- V4InAl (P4/mmm): r2SCAN meta-GGA average volume per atom 15.2 A^3/atom
- LaMnInS₃ (P2₁/m): r2SCAN meta-GGA Curie–Weiss θ -990 K
- ScAl₂Si₂ (P3̄m1): r2SCAN meta-GGA bulk modulus 87 GPa
- Cs₃CeBi₂Se₆ (C2/m): r2SCAN+rVV10 ΔH_f -1.29 eV per atom
- Bi₂MoO₄(TeO₃)₂ (C2/c): HSE06 hybrid DFT calculated band gap 3.41 eV
- Ba₂ScAsO₆ (Fm3̄m): r2SCAN meta-GGA bulk modulus 162 GPa
- BaLaCuO₃ (Cmcm): r2SCAN meta-GGA mean Bader effective charge Q_B of Ba 1.52 e, mean Bader effective charge Q_B of La 2.08 e, mean Bader effective charge Q_B of Cu 0.43 e, mean Bader effective charge Q_B of O -1.34 e
- Y4ZnInAl2 (R-3m): r2SCAN meta-GGA absorption cross section per unit volume of a small sphere in water from 400 to 700 nm 13 μm²/μm³, absorption cross section per unit volume of a small sphere in water from 700 to 1350 nm 2.9 μm²/μm³
- Zr2Au2Ga3 (Cmcm): r2SCAN meta-GGA ε′(633 nm) 3.4, imaginary part of the relative permittivity at 633 nm 28
- CoPd₂Sn₄ (R3̄m): r2SCAN meta-GGA calculated band gap with SOC 0.00 eV
- Na₂MgThS₄ (P2/m): r2SCAN shifted to the HSE06 gap photon energy hν at the 1 per micron onset of direct absorption 3.67 eV, calculated onset–gap separation (E_onset − E_gap) 0.53 eV, photon energy hν at the 10 per micron onset of direct absorption 4.17 eV, absorption coefficient at 589 nm from direct transitions 0.00 per μm, ideal solar conversion efficiency of a 0.5 micron thick PV cell without phonon-assisted absorption 0.8 %
- BaSrNi₄Si₂ (P6̄m2): r2SCAN meta-GGA absorption cross section per unit volume of a small sphere in water from 400 to 700 nm 26 μm²/μm³, absorption cross section per unit volume of a small sphere in water from 700 to 1350 nm 6.6 μm²/μm³
- YScMg4Zn2 (P-4m2): r2SCAN meta-GGA electric field gradient V_zz at Y -0.34 ×10²¹ V/m², (V_xx − V_yy)/V_zz at the Y site 0.00, electric field gradient V_zz at Sc 0.37 ×10²¹ V/m², (V_xx − V_yy)/V_zz at the Sc site 0.00, magnitude of the Sc quadrupole coupling constant 1.99 MHz, maximum scandium nuclear quadrupole resonance (NQR) frequency 0.426 MHz
- CsZnAcF₆ (Imma): r2SCAN meta-GGA mean Bader effective charge Q_B of Cs 0.93 e, mean Bader effective charge Q_B of Zn 1.51 e, mean Bader effective charge Q_B of Ac 2.48 e, mean Bader effective charge Q_B of F -0.82 e
- HfTiN (P3m1): r2SCAN meta-GGA ρλ figure of merit along the worst transport axis 11.6 ×10⁻¹⁶ Ω m², transport spin polarization 5 %
- CsPmSnS3 (P21/m): r2SCAN+rVV10 average volume per atom 32.5 A^3/atom